## Ga2Si2O7 in C2/m, monoclinic
LDA results
electron effective mass: 0.39 m0